DFT results

Calculations on Ca₂LaGa₆ [P6/mmm] with PET-MAD-S 1.6 (machine-learned potential) yield a lowest q = 0 optical phonon frequency ν_opt (minus sign if imaginary) of -29.64 cm-1.